## SrPuCl4 (C2/c)
r²SCAN+rVV10 results
remark: the magnetic order is undecided
net spin moment: 1.00 μ_B/atom

## HfNb2Te2 (P4/mmm)
r²SCAN+rVV10 results
net spin moment: 0.00 μ_B/atom

## Ba2NiTiO5 (P63/mmc)
r²SCAN+rVV10 results
net spin moment: 0.00 μ_B/atom

## AcSeI (P4/nmm)
vdW-DF-cx results
net spin moment: 0.00 μ_B/atom

## Ra2Nb2O7 (Cmc21)
r2SCAN meta-GGA results
net spin moment: 0.00 μ_B/atom

## CaGe4Sb3Te2 (R-3m)
r2SCAN meta-GGA results
net spin moment: 0.00 μ_B/atom

## NaBrF4 (I4/mcm)
r²SCAN+rVV10 results
net spin moment: 0.00 μ_B/atom

## ZnAl7 (Fm-3m)
r2SCAN meta-GGA results
net spin moment: 0.00 μ_B/atom

## CrTeCl (P3m1)
r²SCAN+rVV10 results
remark: the magnetic order is undecided
net spin moment: 1.00 μ_B/atom

## Nb8C7 (P4332)
r2SCAN meta-GGA results
net spin moment: 0.00 μ_B/atom

## ScCd2In3 (P-3m1)
r2SCAN meta-GGA results
net spin moment: 0.00 μ_B/atom

## Sr2ScIn3O8 (Pmn21)
r2SCAN meta-GGA results
net spin moment: 0.00 μ_B/atom

## Li6GeSi (Imma)
r2SCAN meta-GGA results
net spin moment: 0.00 μ_B/atom

## Pb2PoO3(TeO3) (P21)
r2SCAN meta-GGA results
net spin moment: 0.00 μ_B/atom

## B2 LuAu (Pm-3m)
r2SCAN meta-GGA results
net spin moment: 0.00 μ_B/atom

## Na5Ir2(HF2)F10 (C2)
DFT (PBEsol) results
net spin moment: 0.00 μ_B/atom

## MnCu2P2 (P-3m1)
r2SCAN meta-GGA results
net spin moment: 0.68 μ_B/atom

## LiGa2SbSe2 (I-4m2)
HSE06 hybrid DFT results
net spin moment: 0.00 μ_B/atom

## Y2S3 (Pnma)
r2SCAN meta-GGA results
net spin moment: 0.00 μ_B/atom

## BaAg2SnGe (I4mm)
DFT (PBEsol) results
net spin moment: 0.00 μ_B/atom

## Li2CdSiO4 (Pnma)
r2SCAN meta-GGA results
net spin moment: 0.00 μ_B/atom

## CuNi2InS4 (I-42m)
DFT (PBEsol) results
net spin moment: 0.00 μ_B/atom

## Li3P2 (I4/mmm)
r2SCAN meta-GGA results
net spin moment: 0.00 μ_B/atom

## IrCd4 (Im-3m)
r2SCAN meta-GGA results
net spin moment: 0.00 μ_B/atom

## ScSI (Pmmn)
rev-vdW-DF2 results
net spin moment: 0.00 μ_B/atom

## KNa(NO2)2 (Pmm2)
r2SCAN meta-GGA results
net spin moment: 0.00 μ_B/atom

## HfZrTc (I4mm)
r2SCAN meta-GGA results
remark: the magnetic order is undecided
net spin moment: 0.00 μ_B/atom

## BaTeS2 (P-421m)
r2SCAN meta-GGA results
net spin moment: 0.00 μ_B/atom

## CsTi2(PO3F)2(PO4)F2 (P2/c)
r2SCAN meta-GGA results
net spin moment: 0.00 μ_B/atom

## SrInN (P4/nmm)
DFT (PBEsol) results
net spin moment: 0.00 μ_B/atom

## Pb3GeS4 (R3m)
HSE06 hybrid DFT results
net spin moment: 0.00 μ_B/atom

## Ba3Ga3TaSi2O14 (P321)
r2SCAN meta-GGA results
net spin moment: 0.00 μ_B/atom